- Ru3Rh (Pm-3m): DFT-r2SCAN (remark: doubtful) mixing energy relative to Ru and Rh in the Fm-3m structure -9.129 meV per atom
- RuRh (P4/mmm): LDA (VWN) (remark: doubtful: it includes the strain energy of another functional's geometry) mixing energy relative to Ru and Rh in the Fm-3m structure -8.598 meV per atom